monoclinic ZrO<sub>2</sub>, Nb–Sr complex (NbZr–SrZr), charge -2, spin 1/2, about C1 symmetry, nucleus: Zr with 7 O at 2.06 to 2.27 Å, 3.41 Å from the atom with the most spin
functional: PBEsol on HSE06 geometries
remark: hardly checked against measurements for such a metal; the isotropic part is numerically unsure by about 3 MHz; the isotropic part lacks core polarization
⁹¹Zr isotropic hyperfine coupling constant: -10.9 MHz